First-principles data

harmonic transition-state theory on RPBE//rev-vdW-DF2 run on the reaction Zr(CH3)2Cp2* → Zr(CH3)2(Cp)* + (Cp)* on Si-terminated ZrSi2(021) (axes c < a < b) (remark: the path may rise further; only an estimate, as no saddle converged) finished: log10 k_fwd (s⁻¹) at 200 °C = -17.1, log10 k_fwd (s⁻¹) at 300 °C = -11.9, log10 k_fwd (s⁻¹) at 400 °C = -8.3, log10 k_b (s⁻¹ per site, unit coverages) at 300 °C = -10.9, log10 of the reactive sticking coefficient at 300 °C = -31.8
DD-r²SCAN run on corundum (Al2O3), H_i-C_O complex, spin state with total moment 0 μB for defect charge +1 and 1 μB for defect charge 0 (remark: a lower electronic state was found; one vibration describes it poorly; from an extrapolated curve; such barriers missed their lab check, and real ones can be far lower) finished: classical activation energy for electron capture at charge +1, from the CC diagram = 0.23 eV